Calculated properties

Task: estimate the r2SCAN+D4 result for Ba-I.
Answer: average DOS within approximately ±0.2 eV of the Fermi level 1.211 states/eV per atom, average band velocity magnitude at EF 4.020 10⁵ m/s, G_VRH 6.23 GPa, VRH Young's modulus 15.06 GPa, elastic modulus C11 13.08 GPa and elastic modulus C12 6.43 GPa
Experiment gives it a shear modulus of 4.8 GPa (bcc (A2), 298 K), a Young's modulus of 12.4 GPa (bcc), a C11 of 12.6 GPa (single crystal) and a C12 of 8 GPa (single crystal).

Task: estimate the DFT-r2SCAN result for ordered NiGe₀.₅Si₀.₅ (No. 11) (+1.6% biaxial strain in (100), no Poisson relaxation).
Answer: average DOS within approximately ±0.2 eV of the Fermi level 0.289 states/eV per atom

Task: estimate the DFT-PBE result for CdSn₃O₄ (No. 221) (with the lattice vectors of CdNi₃O₄).
Answer: average DOS within approximately ±0.2 eV of the Fermi level 0.149 states/eV per atom

Q: What does PBE+D3(BJ) give for BiTaS2Se2 (Cm) (-3% uniaxial strain along [010])?
A: The average DOS within approximately ±0.2 eV of the Fermi level is 0.307 states/eV per atom, the strain energy per atom is 5.373 meV/atom and the σ (uniaxial, tension positive) is -2.191 GPa.

Q: What does DFT-r2SCAN give for K (Im-3m) (at 4 GPa)?
A: The average DOS within approximately ±0.2 eV of the Fermi level is 0.630 states/eV per atom, the average band velocity magnitude at EF is 8.504 10⁵ m/s, the intraband plasma frequency ωp (isotropic average) is 4.924 eV and the ρ × λ (directional average) is 16.74 10⁻¹⁶ Ω m².
Experimentally, K (Im-3m) at ambient pressure has a plasma energy of 3.94 eV (from optical plasma edge, core polarisation neglected).

Q: What does DFT-PBE give for face-centered cubic Cu (at 9 GPa)?
A: The average DOS within approximately ±0.2 eV of the Fermi level is 0.294 states/eV per atom, the average band velocity magnitude at EF is 11.05 10⁵ m/s and the enthalpy relative to hcp is -9.790 meV/atom.

Q: What does r2SCAN+rVV10 give for RuPdZnPb (No. 99)?
A: The average DOS within approximately ±0.2 eV of the Fermi level is 0.394 states/eV per atom and the average band velocity magnitude at EF is 5.166 10⁵ m/s.

Task: estimate the DFT-PBEsol result for TiNbAl₆ (No. 123).
Answer: average DOS within approximately ±0.2 eV of the Fermi level 0.294 states/eV per atom